First-principles data

We ran r2SCAN+SOC on neutral Sn_Pd (site 1 of 3) in Sr2Pd4Sn3As [P-4m2, No. 115] (vs. pure elements, 30 atoms/cell) (remark: doubtful: it includes the strain energy of another functional's geometry) and found that its formation enthalpy is 1.02 eV.
We ran r2SCAN on Co substituting for Ag (site 1 of 2) in Ag2HgGeTe4 [I-4] (1 in 8) (remark: doubtful: the run may have ended in a false, metastable or unconverged electronic or spin state) and found that its mean dopant–neighbour distance over the 4 closest atoms is 2.570 Å.
When a two-dimensional structure of 2H-VSe2 (1 monolayer) is calculated with r2SCAN+D3(BJ)-ATM, the largest atomic spin magnetic moment is 1.113 μB and the orbital moment of the most magnetic element is -0.010 μB.
We ran r2SCAN on Hf_Ti in Zr3TiWSi3 [P-6c2, No. 188] (1 out of 4) and found that its lattice parameter along the a axis is 7.775 Å, its unit-cell edge length c is 5.305 Å, its mean dopant–neighbour distance over the 8 closest atoms is 2.750 Å and its relative change in volume per atom is 0.943 %.
We ran r2SCAN on the TaPd5Zn4 (110) surface [P4/mmm, No. 123] (6.0 Å thick film) and found that its specific surface energy is 1.67 J/m².
We ran r2SCAN on Se_Bi in anti-Ruddlesden–Popper Ca4Bi2O (1 out of 10) and found that its lattice parameter along the a axis is 4.709 Å, its unit-cell edge length c is 16.54 Å, its mean dopant–neighbour distance over the 9 closest atoms is 3.267 Å and its relative change in volume per atom is -0.927 %.
We ran HSE12 on the MgScIr2Ga2 (11-20) surface [P-3m1, No. 164] (8.7 Å thick film) and found that its calculated Eg is 0.00 eV.
We ran r2SCAN on Ag8In4B4PSe15 [P1, No. 1] and found that its lattice parameter along the a axis is 8.302 Å, its b-axis lattice constant is 8.360 Å and its unit-cell edge length c is 12.17 Å.